With GGA-PBE, we obtain for RuCo2 (P-3m1) a formation energy of 0.18 eV/atom.